AlN(10-10), with one OH on each top Al and one H on each top N, band of the Al-O stretch of OH bonded to Al (mixed with the bend of OH bonded to Al; motion of the slab's own bonds; 4 modes per cell) at the reacting site before the step O-H* + HfCl4 → O-HfCl3* + HCl, 0.9 nm² cell
functional: GGA-PBEsol
remark: not checked against measurements
integrated IR absorption intensity per cell, polarised along the surface normal: 190 km/mol

reaction Co(EtCp)2* → Co(cyclo[C(CHCH3)CHCHCHCH])(EtCp)* + H* on Si-terminated CoSi2(111) precovered with 4.7 I per nm², in-plane cell area 1.49 nm²
functional: harmonic transition-state theory on optB88-vdW//rev-vdW-DF2
remark: the same calculation in rev-vdW-DF2 missed its lab check on clean surfaces' barriers; includes a transfer of charge that depends on the cell, and is probably overstated; may be too fast, as any rise to the separated fragments isn't counted
decadic logarithm of the forward rate coefficient in s⁻¹ at 200 °C: 1.9
decadic logarithm of the forward rate coefficient in s⁻¹ at 300 °C: 3.8
decadic logarithm of the forward rate coefficient in s⁻¹ at 400 °C: 5.2

reaction Rh(EtCp)(CO)2* → Rh(cyclo[C(CHCH3)CHCHCHCH])(CO)2* + H* on Rh(111) precovered with 1.3 (EtCp) per nm², in-plane cell area 1.57 nm²
functional: harmonic transition-state theory on optB88-vdW//rev-vdW-DF2
remark: the same calculation in rev-vdW-DF2 missed its lab check on clean surfaces' barriers; may be too fast, as any rise to the separated fragments isn't counted
decadic logarithm of the forward rate coefficient in s⁻¹ at 200 °C: 6.9
decadic logarithm of the forward rate coefficient in s⁻¹ at 300 °C: 7.9
decadic logarithm of the forward rate coefficient in s⁻¹ at 400 °C: 8.6
log10 of the probability of reaction per impinging gas molecule at 300 °C, provided the layer does not block it: 0.0

Ru(C6H6)(chd) adsorbed on Al-terminated RuAl(100) precovered with 14.9 Al per nm², 1.61 nm² cell, chd: 1,3-cyclohexadiene
functional: rev-vdW-DF2
remark: the layer is metastable
total net Bader charge summed over the adsorbate atoms: -0.12 e
adsorption-induced work function change: -0.23 eV
largest harmonic frequency of the adsorbed species: 3102 1/cm

fluorinated (10-10)-oriented wurtzite ZnO, fluorine areal density 11.9×10¹⁴ cm⁻², ligand transfer F* + TaCl5 → Cl* + TaFCl4, which hands Cl to a top Zn atom (originally bonded to 4 F and 1 O), surface area of 1.34 nm² per cell
functional: rev-vdW-DF2//r²SCAN+rVV10
remark: not checked against measurements; the surface is metastable, as it has a lower form
E_ads of the reactant prior to reaction (more negative = stronger binding): -1.37 eV
reaction energy at infinite separation of both reactants and products: -0.80 eV
energy of the adsorbed products relative to the separated reactants, before desorption: -1.60 eV
ΔE_des of the gaseous product: 0.80 eV

polar o-Hf0.75Zr0.25O2 with 3.12% of the cations replaced by Si, 0 GPa, one Hf23Zr8SiO64 quasirandom supercell, spatially uniform +P to −P switching, cross-plane oxygen motion through Pbcm
functional: r2SCAN meta-GGA
remark: not checked against measurements
transition-state energy for polarization switching, relative to the initial polar state: 181.8 meV per formula unit
energy offset of the reversed-polarization state from the starting state, without dopant migration: -1.4 meV per formula unit
Ps = ΔP/2 along the c axis: 74.9 μC cm⁻²

ferroelectric o-phase (Pca21) Hf0.5Zr0.5O2 (111) layer between two grounded Ru (0001) contacts, 6 cation planes thick, ordered alloy, hcp Ru strained to fit the film, abrupt single-domain model, polarization counted from cubic fluorite, with Sn in place of all the outermost cations at its top interface, at the bottom electrode
functional: r²SCAN+rVV10
remark: this method missed its lab check; includes any change in the interface's bonding
ΔφBn on switching P from pointing toward the electrode to pointing away from it: -0.28 eV
λ_eff: -0.040 Å

substitutional Hf_Si near the interface of HfO2 with an Si(001) substrate, 1.3 Å into the Si from interface 2, the lower (001) face of Si against HfO2, at a site bonded to 4 Si
functional: r2SCAN meta-GGA
remark: one site in one model; one charge is only metastable; includes a wider rearrangement of the stack
(0/-1) charge transition level above the Si VBM: 0.86 eV
(0/-2) charge transition level above the Si VBM: 0.85 eV
(-1/-2) charge transition level above the Si VBM: 0.84 eV

bare rutile TiO2(110), ordered monolayer of the amine C18H39N (R-NH2 → RNH2*, R = octadecyl)
functional: rev-vdW-DF2
remark: not checked against measurements; sensitive to the slab's thickness; a small difference, which magnifies errors; at one density or more, not every molecule is bonded to the surface
reaction energy per additional molecule as coverage goes from 3.49 to 5.23 nm⁻² (negative if favourable): -2.0 eV

wurtzite-structure GaN containing 16.7 at.% lithium and 16.7 at.% tantalum relative to total cations, zero stress, single Ga32Li8Ta8N48 SQS, lowest-energy unconstrained switching path found, 48 f.u. reversed
functional: r²SCAN+rVV10
volume per cation site at the transition state: 23.92 Å^3
transition-state c/a ratio: 1.595
calculated band gap Eg (at the transition state): 0.76 eV

Se-substituted polar orthorhombic HfO2 (Pca2_1) with Se on 1.56% of the anion sites, zero stress, Hf32O63Se supercell, single domain, axis 1 ∥ long axis, axis 3 ∥ P (fluorite reference)
functional: DFT-LDA
remark: not checked against measurements
C44: 91 GPa
C55: 99 GPa
C66: 138 GPa

α-Al2O3 (space group R-3c), Ca on Al's site next to interstitial H, charge +2, spin 1, about C1 symmetry, nucleus: Al with 6 O at 1.80 to 2.12 Å, 5.85 Å from the atom with the most spin
functional: PBEsol on HSE06 geometries
remark: the isotropic part lacks core polarization
²⁷Al isotropic hyperfine coupling constant: -6.91 MHz
b(²⁷Al) = (A∥ − A_iso)/2: 0.06 MHz